First-principles data

formula	case	method	remark	activation energy E_a (reference: reactants adsorbed separately) [eV]
Langmuir–Hinshelwood step CH3CH2OH* + N(CH3)2* → HN(CH3)2* + CH3CH2O* on Mo(110)	-	r2SCAN+rVV10//rev-vdW-DF2	the same calculation in rev-vdW-DF2 missed its lab check	0.47
surface reaction Me-amd(ads) + H2O2(ads) → HMe-amd(ads) + OOH(ads) on Ir(111)	HMe-amd: N,N'-dimethylacetamidine, Me-amd: N,N'-dimethylacetamidinate	r2SCAN+rVV10//rev-vdW-DF2	the same calculation in rev-vdW-DF2 missed its lab check; the top lies below the separated reactants or products	0.05
H2O + Br → HBr + OH reaction with all species adsorbed on W(110)	-	rev-vdW-DF2	this method missed its lab check	1.27
reaction Ti(N(CH3)2)2Cl* + Al(CH3)3Cl* → Ti(N(CH3)2)2(CH3)Cl* + Al(CH3)2Cl* on Al-terminated γ-TiAl(110)	-	optB88-vdW//rev-vdW-DF2	the same calculation in rev-vdW-DF2 missed its lab check; a lower minimum lies just before the saddle; only an estimate, as no saddle converged	1.49
c-[C(CHCH)CHCHCHCHCH]* + O* → c-[C(CHC)CHCHCHCHCH]* + OH* on Ru(0001)	-	RPBE//rev-vdW-DF2	-	1.48
H2O* + O* → 2 OH* on the Co(0001) surface	-	optB88-vdW//rev-vdW-DF2	the same calculation in rev-vdW-DF2 missed its lab check; a lower minimum lies just before the saddle	0.28
step CuI* + Si* ⟶ SiI* + Cu* on the Cu(111) slab	-	r2SCAN+rVV10//rev-vdW-DF2	the same calculation in rev-vdW-DF2 missed its lab check; only an estimate, as no saddle converged; the top lies below the separated reactants or products	0.30
formation of CH3CH(CH3)CH3* and Al* from Al(CH3CH(CH2)CH3)* and H* on the Al/Sc-terminated (111) surface of Al3Sc	-	optB88-vdW//rev-vdW-DF2	the same calculation in rev-vdW-DF2 missed its lab check	2.04